DFT results

r2SCAN gives MgAu6 (No. 123) a states at the Fermi level of 0.28 per eV per atom.
r²SCAN+rVV10 gives CrSn3Se6 (No. 146) a states at the Fermi level of 0.34 per eV per atom.
r2SCAN predicts that Y3GaAl3 (Imm2) has a states at the Fermi level of 0.49 per eV per atom.
r2SCAN predicts that Nb12MoSn3 (No. 47) has a states at the Fermi level of 0.82 per eV per atom.